Calculated properties

Formula	Symmetry	Theory	Theoretical band-gap energy [eV]
Sr4PdSe3	#166	DFT-HSE06	1.18
Cs2AlAsS	#12	HSE06+D3	2.93
MnW4(NO)(N3)23	#1	DFT-HSE06	1.16
Zn16PbSn7Si8P32	#81	DD-r2SCANH with spin-orbit coupling	1.69